ordered Ge0.2Si0.8C in Cm was studied in PBE, where its volume equals 10.8 Å³ per atom. AsPPd2Sr in I4mm was studied in LDA (remark: doubtful: it includes the strain energy of another functional's geometry), where its energy of formation equals -0.88 eV per atom. Within r²SCAN, Pb8S7Se in P2/m is found to have a computed smallest direct gap of 0.668 eV. N2SiZn in P-6m2 was studied in rVV10, where its density of states within about 0.2 eV of the Fermi level equals 0.313 states/eV per atom and its mean Fermi velocity equals 4.203 10⁵ m/s. ScZnInO4 in R3m (-2.4% uniaxial strain along [11-20], other dimensions held) was studied in PBEsol (remark: without LO-TO splitting), where its top optical phonon equals 667 cm⁻¹. CdSn2ZnO4 in I4mm was studied in PBE+D3, where its hole mass (harmonic mean over directions) equals 0.974 m_e. MoReS8W2 in P-6m2 ((0001) in-plane biaxial strain of +2%) was studied in PBE+D3(BJ), where its lattice constant a equals 3.212 Å, its lattice constant c equals 23.86 Å, its density equals 7.061 g/cm³, its mean distance to the nearest neighbour equals 2.410 Å, its shortest distance from S to its first shell of neighbours equals 2.387 Å and its longest distance from S to its first shell of neighbours equals 2.421 Å. ordered InP0.5As0.5 in Pmn2_1 was studied in r²SCAN, where its volume equals 27.1 Å³ per atom. When In0.5Al0.5N (alloy, wurtzite, P63mc) is measured, the optical gap is 2.56 eV (film, sputtered on sapphire, degenerate n-type 10^20-10^21 cm-3, Burstein-Moss shifted). Within PBE0, ordered In0.5Al0.5N in P3m1 (+0.5% strain applied along the [0001] axis) is found to have a computed smallest direct gap of 2.725 eV. A sheet of GeTe was studied in HSE06@PBE, where its computed smallest direct gap equals 1.182 eV. CrSe2V in C2/m ((001) in-plane biaxial strain of +1%) was studied in PBE, where its longest distance from Se to its first shell of neighbours equals 2.687 Å and its strain normal to the (001) plane equals -1.030 %. Within PBE+U, LaMn3O7Sr2 in Pmmm is found to have an energy of formation of -2.65 eV per atom. O4SZn in F-43m (under 1.5 GPa) was studied in HSE06@PBE, where its computed band gap equals 6.63 eV. Within PBEsol, ordered Sc0.625Al0.375N in R-3m is found to have a mean electron mass of 0.31 electron masses. InNbO4 in Cmmm was studied in GW (G0W0@PBEsol), where its computed smallest direct gap equals 3.458 eV. Ga6N8SiZn in Pm was studied in GFN1-xTB (tight binding), where its volume equals 12.7 Å³ per atom. Ba2O6WZn in Fm-3m was studied in PW91, where its computed smallest direct gap equals 3.166 eV. BrCsGeI2 in Pmmm was studied in PBEsol, where its volume equals 37.5 Å³ per atom. Within vdW-DF, Sc2Ge2Te5 in P-3m1 is found to have a hole mass (harmonic mean over directions) of 0.708 m_e. ordered Sn0.5Ge0.5O2 in Cmmm (+1.5% strain applied along the [001] axis) was studied in GW (G0W0@PBE), where its computed band gap equals 2.41 eV. Within r²SCAN, Sr2ZrRuO6 in I4/m (-3% biaxial strain in the (001) plane) is found to have a volume of 12.5 Å³ per atom. Within PBE+U, CdCoO7V2 in Ima2 is found to have a lattice constant a of 6.970 Å, a lattice constant b of 9.936 Å and a lattice constant c of 7.310 Å. Within r²SCAN, ordered GaSb0.75P0.25 in P-43m (at the lattice parameters of In4Sb3P) is found to have a mean distance to the nearest neighbour of 2.699 Å and a mean distance from the Ga site to its 4 nearest neighbours of 2.770 Å. Al11Ti3W2 in P4mm (-1.6% strain applied along the [110] axis) was studied in PBEsol, where its mean transverse strain equals 0.261 %. AuScZn2 in Fm-3m was studied in revPBE, where its lowest optical phonon at the zone centre (negative if imaginary) equals 114.5 cm⁻¹. Co2NiSi6 in Cmmm was studied in PET-OMAD-S (machine-learned potential), where its volume equals 12.6 Å³ per atom. Within SevenNet-l3i5 (machine-learned potential), C2PbSi2Sn in P3m1 is found to have a bulk modulus of 87 GPa. AgGaLiPt in F-43m was studied in PET-OMAD-S (machine-learned potential), where its volume equals 14.7 Å³ per atom. Within LAK, VRh3 in Pm-3m (+2.4% uniaxial strain along [001]) is found to have a density of states within about 0.2 eV of the Fermi level of 0.544 states/eV per atom and a mean Fermi velocity of 5.122 10⁵ m/s. Ta5WN6 in Cm was studied in r²SCAN, where its volume equals 11.3 Å³ per atom. Within PBE, GeSi3O8 in P3 (+2% biaxial strain in the (10-10) plane) is found to have a lattice constant c of 9.021 Å, a density of 2.284 g/cm³, a mean distance to the nearest neighbour of 1.651 Å, a shortest distance from O to its first shell of neighbours of 1.635 Å, a longest distance from O to its first shell of neighbours of 1.771 Å and a strain normal to the (10-10) plane of -0.714 %. Within AM05, Br3Rb in I4/mmm is found to have a density of states within about 0.2 eV of the Fermi level of 1.125 states/eV per atom and a mean Fermi velocity of 3.171 10⁵ m/s.